Computed values

vdW-DF-C09 predicts that Hf6InGaN [P3m1] has a theoretical energy gap of 0.0 eV.